Relaxed structures from a DFT study of these cases:
- a Si dangling bond (backed by two C and one N) with Al in place of the Si near the interface of nitrided SiO2 on 4H-SiC(11-20)
- a Si dangling bond (backed by two C and one N) near the interface of nitrided SiO2 on 4H-SiC(11-20)

They can include metastable forms and reference structures, such as a clean host or a free molecule. Learned potentials proposed many of the starting structures, and made any amorphous part.

A periodic cell (AlC68H3N12O60Si106, charge +2), relaxed in r2SCAN:
250
Lattice="10.6618 0 0 0 10.0772 0 0.2082 1.0451 27.3764" pbc="T T T"
C 2.803 2.076 0.491
Si 2.648 0.16 0.565
Si 8.008 0.416 0.71
Al 1.057 2.929 0.73
Si 4.568 5.296 0.745
Si 9.913 5.434 0.664
Si 6.179 7.827 0.692
Si 0.91 7.863 0.749
C 6.292 9.703 0.689
Si 6.271 2.872 0.753
N 0.836 4.74 0.823
N 1.001 9.624 0.846
N 7.847 2.168 0.91
N 6.193 4.621 0.897
N 4.605 7.045 0.901
N 9.972 7.179 0.889
C 8.914 4.688 2.125
C 3.61 9.663 2.125
Si 0.059 0.246 2.161
Si 5.367 0.273 2.183
C 10.643 2.115 2.152
C 5.345 2.158 2.229
Si 3.578 2.744 2.16
Si 8.89 2.795 2.173
C 3.554 4.648 2.197
Si 1.79 5.316 2.171
Si 7.142 5.306 2.185
C 1.853 7.183 2.217
C 7.18 7.188 2.152
Si 3.631 7.765 2.195
Si 8.954 7.824 2.171
C 8.941 9.716 2.155
Si 2.711 0.224 3.695
Si 8.057 0.264 3.726
C 2.68 2.125 3.704
Si 0.893 2.761 3.702
Si 6.25 2.78 3.749
C 0.915 4.655 3.737
Si 4.467 5.284 3.739
Si 9.799 5.302 3.709
C 9.813 7.198 3.745
Si 0.943 7.811 3.749
Si 6.282 7.811 3.724
C 0.924 9.697 3.739
C 6.271 9.702 3.723
C 8.039 2.166 3.755
C 6.264 4.671 3.755
C 4.499 7.18 3.761
Si 5.385 0.249 5.267
Si 0.054 0.25 5.279
C 0.039 2.144 5.276
C 5.365 2.143 5.284
Si 3.579 2.759 5.256
Si 8.921 2.775 5.28
C 3.591 4.646 5.282
C 8.928 4.662 5.272
Si 1.809 5.284 5.269
Si 7.146 5.297 5.277
C 1.828 7.177 5.284
C 7.162 7.187 5.271
Si 3.611 7.806 5.286
Si 8.94 7.815 5.282
C 3.602 9.693 5.26
C 8.934 9.701 5.275
C 2.71 2.139 6.816
C 8.042 2.145 6.83
Si 0.929 2.766 6.812
Si 6.257 2.77 6.815
C 0.936 4.652 6.821
C 6.269 4.656 6.823
Si 4.484 5.285 6.814
Si 9.818 5.291 6.809
C 4.497 7.178 6.825
C 9.829 7.181 6.818
Si 0.947 7.806 6.825
Si 6.277 7.809 6.815
C 0.94 9.692 6.826
C 6.27 9.695 6.809
Si 2.72 10.324 6.815
Si 8.051 10.33 6.821
C 7.17 7.178 8.344
C 5.381 2.141 8.355
C 10.715 2.137 8.362
Si 3.599 2.765 8.36
Si 8.932 2.765 8.366
C 3.609 4.652 8.358
C 8.941 4.651 8.358
Si 1.827 5.283 8.356
Si 7.159 5.288 8.356
C 1.84 7.176 8.352
Si 3.618 7.805 8.372
Si 8.949 7.805 8.363
C 3.609 9.692 8.358
C 8.945 9.691 8.357
Si 5.389 10.327 8.355
Si 10.723 10.323 8.38
C 2.721 2.137 9.913
C 8.051 2.138 9.913
Si 0.937 2.757 9.907
Si 6.268 2.768 9.891
C 0.949 4.645 9.897
C 6.282 4.654 9.896
Si 4.501 5.284 9.897
Si 9.828 5.277 9.902
C 4.515 7.179 9.904
C 9.846 7.171 9.887
Si 0.964 7.799 9.904
Si 6.295 7.804 9.895
C 0.953 9.686 9.923
C 6.284 9.69 9.879
Si 2.732 10.32 9.921
Si 8.062 10.324 9.911
C 5.396 2.148 11.423
C 10.72 2.129 11.446
C 8.94 4.641 11.448
C 3.634 4.657 11.435
Si 1.843 5.267 11.436
Si 7.16 5.285 11.443
C 1.862 7.172 11.416
C 7.19 7.18 11.415
Si 8.978 7.8 11.44
C 8.955 9.689 11.441
Si 5.411 10.326 11.426
Si 8.932 2.748 11.469
Si 3.602 2.766 11.463
Si 3.646 7.8 11.465
C 3.622 9.695 11.459
Si 10.733 10.312 11.493
C 2.687 2.146 13.041
C 8.039 2.125 13.043
Si 0.909 2.721 13.022
Si 6.267 2.771 12.987
C 0.95 4.625 12.98
C 6.284 4.66 13.015
Si 4.497 5.289 13.006
Si 9.858 5.279 12.971
C 4.568 7.171 13.019
C 9.905 7.169 12.958
Si 1.013 7.79 12.991
Si 6.336 7.797 12.989
C 6.309 9.689 12.952
Si 2.724 10.34 13.024
Si 8.083 10.302 13.027
C 0.966 9.676 13.079
N 2.036 7.104 14.238
N 10.595 2.002 14.328
N 5.244 2.139 14.255
N 3.51 4.624 14.31
N 7.344 7.134 14.275
N 9.034 9.574 14.342
Si 1.902 5.368 14.425
Si 5.37 10.455 14.39
Si 3.664 2.873 14.487
Si 7.256 5.372 14.48
Si 3.61 7.822 14.501
Si 8.952 7.812 14.458
C 3.67 9.687 14.491
Si 9.012 2.765 14.551
C 9.017 4.666 14.554
Si 10.624 10.329 14.587
H 3.169 10.04 15.404
O 6.386 10.102 15.578
O 0.937 5.151 15.732
H 8.425 2.251 15.806
O 6.465 4.92 15.806
O 9.669 7.106 15.751
Si 9.999 5.494 15.941
O 4.203 7.309 15.912
O 3.16 2.515 16
O 0.464 9.874 16.081
O 4.166 4.671 17.124
Si 5.749 5.038 17.242
Si 6.42 10.007 17.172
Si 3.348 3.311 17.431
O 9.551 5.047 17.421
Si 4.657 7.588 17.445
O 5.152 9.115 17.611
O 7.799 9.324 17.586
Si 0.55 9.956 17.728
O 6.428 1.411 17.758
O 5.861 6.557 17.764
O 0.395 1.434 18.097
O 1.905 3.563 18.079
O 6.425 3.987 18.251
O 1.977 9.424 18.264
O 4.237 2.491 18.514
O 3.44 7.325 18.468
O 10.098 9.124 18.571
Si 5.848 2.552 18.721
Si 0.946 2.64 19.006
Si 9.881 5.002 19.011
Si 8.544 9.261 19.017
O 0.447 6.017 19.335
O 10.322 3.51 19.443
Si 2.758 8.498 19.35
O 7.902 7.998 19.787
O 8.621 5.468 19.921
O 8.276 10.566 19.947
O 3.959 9.308 20.061
O 6.325 2.31 20.225
O 1.815 2.113 20.256
O 1.793 7.9 20.503
Si 0.673 6.774 20.756
Si 8.44 6.848 20.775
Si 7.221 1.184 20.971
O 9.908 7.383 21.241
Si 4.566 9.772 21.481
O 6.152 10.136 21.47
Si 2.345 1.813 21.736
O 3.742 1.028 21.851
O 1.06 5.709 21.924
O 7.466 6.625 22.035
O 8.076 1.942 22.125
O 1.166 0.966 22.471
O 4.295 8.575 22.536
O 2.62 3.161 22.601
O 9.707 4.101 22.651
O 7.017 4.205 22.924
Si 8.342 3.267 23.027
Si 0.199 5.143 23.177
Si 6.836 5.779 23.277
O 5.301 6.289 23.547
Si 4.932 7.862 23.83
O 10.187 6.347 23.993
O 6.376 8.531 24.063
Si 1.023 10.837 24.064
Si 2.327 3.378 24.171
O 1.215 4.533 24.281
O 1.912 9.579 24.513
O 10.14 10.704 24.455
O 8.592 2.785 24.566
O 7.676 5.971 24.664
O 1.651 2.055 24.827
O 3.64 3.719 25.041
O 8.879 8.251 25.047
O 7.56 10.52 25.045
Si 9.079 6.65 25.1
O 3.996 8.18 25.134
Si 8.896 1.331 25.185
Si 7.425 8.928 25.19
Si 2.846 9.144 25.749
Si 4.09 3.972 26.561
O 9.496 6.117 26.585
O 6.904 8.39 26.625
O 3.402 10.452 26.61
O 9.182 1.355 26.781
O 5.653 3.492 26.782
O 4.111 5.601 26.826
O 1.866 8.367 26.79
H 5.965 11.095 27.171

A periodic cell (AlC68H3N12O60Si106, charge +1, net moment 1 μB), relaxed in r2SCAN:
250
Lattice="10.6618 0 0 0 10.0772 0 0.2082 1.0451 27.3764" pbc="T T T"
Al 2.019 3.746 0.14
C 2.902 2.031 0.42
Si 2.631 0.143 0.562
Si 8.028 0.405 0.724
Si 9.899 5.437 0.686
Si 6.191 7.819 0.695
C 6.304 9.695 0.685
Si 6.329 2.863 0.77
N 0.858 4.841 0.843
Si 4.567 5.282 0.779
Si 0.909 7.85 0.766
N 0.997 9.614 0.834
N 7.888 2.165 0.906
N 6.177 4.615 0.86
N 4.601 7.022 0.884
N 9.966 7.182 0.889
C 8.913 4.694 2.122
C 7.179 7.184 2.146
C 3.614 9.668 2.11
Si 0.071 0.227 2.171
Si 5.377 0.262 2.186
C 5.369 2.155 2.206
Si 3.604 2.706 2.175
Si 8.903 2.808 2.182
C 3.517 4.628 2.171
Si 7.139 5.307 2.189
C 1.857 7.202 2.239
Si 3.63 7.769 2.205
Si 8.955 7.823 2.187
C 8.949 9.71 2.161
C 10.603 2.08 2.306
Si 1.765 5.352 2.27
Si 2.711 0.218 3.705
Si 8.062 0.263 3.738
C 2.695 2.121 3.692
Si 0.921 2.774 3.737
C 6.257 4.669 3.736
Si 9.791 5.305 3.74
C 9.813 7.202 3.748
Si 6.281 7.809 3.732
C 0.931 9.699 3.744
C 6.275 9.702 3.719
C 8.051 2.168 3.755
Si 6.265 2.776 3.758
C 0.907 4.666 3.762
Si 4.468 5.28 3.757
C 4.497 7.178 3.751
Si 0.939 7.821 3.775
Si 5.384 0.247 5.271
Si 0.051 0.256 5.289
C 5.371 2.144 5.274
C 0.047 2.151 5.287
Si 3.593 2.758 5.268
Si 8.93 2.775 5.297
C 3.584 4.648 5.276
C 8.917 4.664 5.273
Si 1.808 5.291 5.303
Si 7.143 5.296 5.288
C 1.827 7.183 5.293
C 7.158 7.189 5.269
Si 3.605 7.806 5.292
Si 8.934 7.816 5.292
C 3.604 9.694 5.256
C 8.935 9.704 5.276
C 2.709 2.143 6.809
C 8.04 2.149 6.827
Si 0.934 2.77 6.831
Si 6.262 2.771 6.823
C 0.927 4.657 6.828
C 6.259 4.66 6.817
Si 4.483 5.287 6.826
Si 9.814 5.294 6.825
C 4.491 7.182 6.821
C 9.822 7.187 6.82
Si 0.937 7.81 6.832
Si 6.268 7.81 6.816
C 0.937 9.697 6.825
C 6.267 9.698 6.807
Si 2.713 10.325 6.816
Si 8.046 10.332 6.824
C 5.374 2.147 8.349
C 7.16 7.185 8.343
C 10.706 2.143 8.362
Si 3.598 2.768 8.365
Si 8.929 2.768 8.374
C 3.595 4.657 8.356
C 8.928 4.657 8.358
Si 1.819 5.289 8.368
Si 7.153 5.292 8.361
C 1.829 7.183 8.355
Si 3.605 7.809 8.367
Si 8.936 7.808 8.361
C 3.602 9.698 8.354
C 8.936 9.697 8.357
Si 5.38 10.33 8.351
Si 10.712 10.327 8.377
C 2.707 2.144 9.908
C 8.037 2.145 9.91
Si 0.927 2.763 9.91
Si 6.26 2.772 9.893
C 0.93 4.652 9.898
C 6.265 4.661 9.894
Si 4.491 5.29 9.898
Si 9.816 5.284 9.905
C 4.502 7.187 9.9
C 9.831 7.18 9.888
Si 0.948 7.804 9.897
Si 6.279 7.81 9.887
C 0.941 9.693 9.921
C 6.272 9.698 9.877
Si 2.717 10.325 9.911
Si 8.05 10.328 9.904
C 10.7 2.137 11.443
C 5.378 2.156 11.421
C 8.918 4.649 11.448
C 3.613 4.665 11.433
Si 1.827 5.275 11.434
Si 7.145 5.294 11.439
C 1.844 7.182 11.414
C 7.172 7.191 11.413
Si 8.959 7.808 11.429
C 8.936 9.699 11.441
Si 5.394 10.331 11.415
Si 3.588 2.773 11.458
Si 8.916 2.754 11.467
Si 3.625 7.807 11.451
C 3.607 9.704 11.453
Si 10.714 10.316 11.478
C 8.017 2.134 13.042
C 2.664 2.152 13.039
Si 0.888 2.728 13.016
Si 6.249 2.779 12.981
C 0.927 4.632 12.978
C 6.263 4.668 13.015
Si 4.478 5.297 12.999
Si 9.84 5.29 12.964
C 4.549 7.18 13.013
C 9.884 7.178 12.958
Si 0.992 7.795 12.975
Si 6.315 7.805 12.977
C 6.29 9.7 12.952
Si 2.703 10.344 13.007
Si 8.067 10.306 13.014
C 0.949 9.683 13.073
N 2.011 7.112 14.238
N 10.573 2.008 14.328
N 5.223 2.149 14.255
N 3.49 4.632 14.313
N 7.32 7.144 14.274
N 9.008 9.585 14.349
Si 1.88 5.378 14.414
Si 8.932 7.823 14.441
Si 5.346 10.463 14.375
Si 8.989 2.77 14.544
Si 3.643 2.88 14.473
Si 7.239 5.385 14.467
Si 3.587 7.828 14.481
C 3.649 9.694 14.483
C 8.997 4.674 14.553
Si 10.6 10.331 14.561
H 3.138 10.05 15.388
O 6.352 10.127 15.584
O 0.919 5.16 15.732
H 8.408 2.273 15.809
O 6.458 4.928 15.807
O 9.64 7.116 15.751
Si 9.98 5.507 15.926
O 4.183 7.321 15.905
O 3.153 2.522 16.002
O 0.459 9.874 16.065
O 4.16 4.683 17.136
Si 5.743 5.05 17.233
Si 6.402 10.015 17.166
Si 3.347 3.318 17.42
O 9.56 5.071 17.43
Si 4.644 7.596 17.427
O 5.141 9.12 17.624
O 7.779 9.324 17.587
Si 0.543 9.96 17.697
O 6.429 1.407 17.79
O 5.847 6.567 17.766
O 0.378 1.439 18.076
O 1.908 3.568 18.086
O 6.419 4.001 18.254
O 1.967 9.444 18.271
O 4.235 2.504 18.518
O 3.432 7.336 18.466
O 10.097 9.133 18.559
Si 5.845 2.566 18.721
Si 0.94 2.634 18.983
Si 9.896 5.006 19.007
Si 8.545 9.272 19
Si 2.757 8.512 19.34
O 10.328 3.51 19.448
O 0.469 6.005 19.365
O 7.932 8.009 19.797
O 8.645 5.471 19.94
O 8.282 10.575 19.941
O 3.96 9.318 20.063
O 1.807 2.075 20.229
O 6.329 2.332 20.233
O 1.806 7.911 20.511
Si 0.7 6.774 20.773
Si 8.468 6.857 20.776
Si 7.235 1.204 20.96
O 9.934 7.372 21.272
Si 4.582 9.774 21.474
O 6.164 10.158 21.476
Si 2.341 1.787 21.702
O 3.745 1.02 21.864
O 1.112 5.729 21.959
O 7.484 6.649 22.037
O 8.114 1.958 22.11
O 1.171 0.943 22.456
O 2.611 3.158 22.546
O 4.32 8.569 22.53
O 9.799 4.077 22.712
O 7.083 4.219 22.907
Si 8.397 3.266 23.03
Si 0.28 5.143 23.218
Si 6.875 5.787 23.271
O 5.33 6.277 23.556
Si 4.947 7.854 23.826
Si 1.039 10.822 24.05
Si 2.399 3.341 24.127
O 10.254 6.325 24.05
O 6.384 8.526 24.07
O 1.362 4.567 24.314
O 1.917 9.559 24.507
O 10.161 10.715 24.455
O 8.6 2.778 24.572
O 7.711 5.97 24.659
O 1.699 2.043 24.784
O 3.773 3.606 24.963
O 8.896 8.246 25.033
O 7.577 10.512 25.021
Si 9.107 6.649 25.116
O 3.989 8.146 25.127
Si 8.91 1.326 25.194
Si 7.442 8.924 25.191
Si 2.848 9.13 25.751
Si 4.259 3.751 26.486
O 9.51 6.117 26.595
O 6.916 8.384 26.62
O 3.403 10.442 26.594
O 5.83 3.503 26.703
O 9.184 1.325 26.782
O 1.876 8.353 26.796
O 3.927 5.439 26.877
H 5.981 11.082 27.165

A periodic cell (AlC68H3N12O60Si106, charge +1, net moment 1 μB), relaxed in r2SCAN:
250
Lattice="10.6618 0 0 0 10.0772 0 0.2082 1.0451 27.3764" pbc="T T T"
C 2.817 2.077 0.494
Si 2.661 0.163 0.574
Si 8.021 0.416 0.717
Al 1.075 2.936 0.747
Si 9.933 5.429 0.674
Si 6.193 7.826 0.699
C 6.306 9.701 0.691
Si 6.287 2.871 0.761
N 0.858 4.746 0.817
Si 4.586 5.292 0.754
Si 0.924 7.862 0.756
N 1.014 9.624 0.845
N 7.864 2.167 0.908
N 6.212 4.621 0.894
N 4.619 7.044 0.9
N 9.986 7.178 0.889
C 8.928 4.687 2.125
C 3.624 9.663 2.125
Si 0.071 0.248 2.163
Si 5.379 0.273 2.186
C 10.658 2.115 2.152
C 5.359 2.158 2.229
Si 3.595 2.745 2.17
Si 8.906 2.794 2.178
C 3.569 4.649 2.197
Si 1.805 5.313 2.177
Si 7.158 5.302 2.191
C 1.869 7.183 2.217
C 7.195 7.186 2.152
Si 3.644 7.764 2.198
Si 8.967 7.822 2.174
C 8.956 9.714 2.156
Si 2.719 0.225 3.696
Si 8.067 0.264 3.727
C 2.691 2.127 3.704
Si 0.906 2.762 3.708
C 0.929 4.657 3.735
Si 4.481 5.282 3.744
Si 9.812 5.3 3.715
C 9.825 7.199 3.745
Si 0.954 7.81 3.749
Si 6.293 7.811 3.724
C 0.936 9.697 3.739
C 6.283 9.703 3.724
C 8.052 2.166 3.753
Si 6.264 2.78 3.754
C 6.276 4.672 3.754
C 4.511 7.181 3.761
Si 5.393 0.25 5.265
Si 0.061 0.251 5.277
C 0.048 2.145 5.274
C 5.374 2.144 5.283
Si 3.589 2.759 5.259
Si 8.93 2.774 5.283
C 3.599 4.648 5.281
C 8.936 4.663 5.271
Si 1.817 5.283 5.272
Si 7.155 5.296 5.281
C 1.837 7.178 5.284
C 7.171 7.188 5.272
Si 3.618 7.806 5.284
Si 8.948 7.814 5.28
C 3.611 9.694 5.26
C 8.942 9.701 5.275
C 2.714 2.14 6.814
C 8.046 2.147 6.828
Si 0.933 2.767 6.813
Si 6.262 2.77 6.817
C 0.94 4.654 6.82
C 6.273 4.658 6.823
Si 4.489 5.285 6.817
Si 9.823 5.291 6.812
C 4.501 7.18 6.825
C 9.833 7.183 6.818
Si 0.951 7.806 6.821
Si 6.281 7.81 6.811
C 0.945 9.694 6.825
C 6.275 9.696 6.809
Si 2.723 10.325 6.811
Si 8.056 10.33 6.817
C 7.171 7.181 8.345
C 5.381 2.144 8.353
C 10.715 2.139 8.359
Si 3.6 2.766 8.361
Si 8.932 2.766 8.367
C 3.608 4.654 8.358
C 8.941 4.654 8.357
Si 1.826 5.285 8.357
Si 7.16 5.29 8.358
C 1.84 7.178 8.352
Si 3.618 7.806 8.367
Si 8.95 7.806 8.358
C 3.61 9.695 8.357
C 8.944 9.693 8.357
Si 5.39 10.328 8.351
Si 10.724 10.324 8.374
C 2.716 2.14 9.911
C 8.046 2.141 9.911
Si 0.932 2.759 9.906
Si 6.265 2.769 9.892
C 0.943 4.648 9.896
C 6.277 4.657 9.896
Si 4.497 5.286 9.897
Si 9.824 5.28 9.902
C 4.512 7.182 9.903
C 9.842 7.175 9.888
Si 0.96 7.8 9.897
Si 6.291 7.807 9.889
C 0.95 9.689 9.922
C 6.281 9.694 9.879
Si 2.728 10.322 9.914
Si 8.06 10.325 9.905
C 10.71 2.133 11.443
C 5.387 2.152 11.422
C 8.93 4.645 11.447
C 3.625 4.661 11.434
Si 1.836 5.271 11.433
Si 7.154 5.289 11.441
C 1.855 7.177 11.415
C 7.183 7.185 11.415
Si 8.971 7.803 11.432
C 8.947 9.694 11.441
Si 5.404 10.328 11.42
Si 3.595 2.769 11.46
Si 8.924 2.751 11.467
Si 3.637 7.803 11.456
C 3.616 9.7 11.456
Si 10.725 10.313 11.484
C 2.674 2.149 13.039
C 8.027 2.129 13.041
Si 0.898 2.724 13.017
Si 6.257 2.774 12.984
C 0.938 4.629 12.977
C 6.273 4.664 13.015
Si 4.487 5.293 13.002
Si 9.849 5.285 12.965
C 4.559 7.176 13.017
C 9.895 7.173 12.958
Si 1.002 7.792 12.981
Si 6.325 7.801 12.982
C 6.3 9.695 12.952
Si 2.713 10.341 13.014
Si 8.076 10.302 13.019
C 0.957 9.68 13.078
N 2.022 7.108 14.238
N 10.582 2.006 14.326
N 5.232 2.143 14.256
N 3.499 4.628 14.311
N 7.331 7.139 14.275
N 9.019 9.58 14.347
Si 1.89 5.373 14.417
Si 8.942 7.818 14.447
Si 5.357 10.458 14.381
Si 8.999 2.768 14.545
Si 3.651 2.876 14.478
Si 7.246 5.379 14.473
Si 3.597 7.824 14.489
C 3.658 9.69 14.486
C 9.005 4.67 14.55
Si 10.609 10.33 14.575
H 3.151 10.044 15.395
O 6.365 10.112 15.581
O 0.925 5.154 15.73
O 9.654 7.111 15.749
H 8.415 2.264 15.806
O 6.459 4.925 15.805
Si 9.987 5.5 15.929
O 4.189 7.315 15.909
O 3.151 2.519 15.999
O 0.454 9.885 16.079
O 4.158 4.677 17.127
Si 5.741 5.043 17.235
Si 6.405 10.011 17.168
Si 3.34 3.315 17.423
O 9.547 5.055 17.417
Si 4.645 7.591 17.437
O 5.141 9.117 17.618
O 7.784 9.325 17.588
Si 0.541 9.962 17.719
O 6.421 1.41 17.769
O 5.85 6.561 17.764
O 0.391 1.437 18.108
O 1.901 3.569 18.082
O 6.415 3.993 18.25
O 1.966 9.429 18.265
O 4.229 2.496 18.511
O 3.432 7.329 18.467
O 10.089 9.132 18.568
Si 5.838 2.558 18.718
Si 0.943 2.647 19.009
Si 9.879 5.01 19.002
Si 8.535 9.269 19.013
O 0.445 6.023 19.333
Si 2.752 8.504 19.346
O 10.319 3.519 19.444
O 7.9 8.008 19.793
O 8.621 5.477 19.918
O 8.272 10.576 19.943
O 3.951 9.313 20.062
O 6.317 2.32 20.225
O 1.813 2.128 20.263
O 1.791 7.904 20.504
Si 0.672 6.777 20.755
Si 8.441 6.854 20.775
Si 7.217 1.194 20.966
O 9.909 7.388 21.241
Si 4.565 9.775 21.479
O 6.151 10.143 21.464
Si 2.348 1.822 21.741
O 3.744 1.033 21.849
O 1.06 5.711 21.92
O 7.469 6.627 22.037
O 8.074 1.951 22.119
O 1.171 0.974 22.475
O 4.303 8.577 22.534
O 2.632 3.167 22.607
O 9.713 4.102 22.651
O 7.024 4.211 22.927
Si 8.347 3.27 23.029
Si 0.203 5.146 23.177
Si 6.844 5.785 23.284
O 5.308 6.294 23.548
Si 4.94 7.868 23.833
O 10.189 6.349 23.99
O 6.386 8.533 24.06
Si 1.031 10.843 24.07
Si 2.338 3.385 24.18
O 1.226 4.541 24.277
O 1.926 9.589 24.512
O 10.147 10.708 24.452
O 8.6 2.785 24.564
O 7.686 5.976 24.667
O 1.654 2.065 24.828
O 3.651 3.724 25.047
O 8.886 8.254 25.042
O 7.568 10.521 25.032
Si 9.09 6.654 25.11
O 4.003 8.189 25.131
Si 8.903 1.331 25.189
Si 7.432 8.93 25.192
Si 2.856 9.153 25.756
Si 4.104 3.972 26.573
O 9.513 6.121 26.586
O 6.912 8.394 26.623
O 3.414 10.461 26.608
O 9.189 1.349 26.779
O 5.668 3.492 26.784
O 4.131 5.602 26.826
O 1.875 8.374 26.787
H 5.976 11.094 27.176
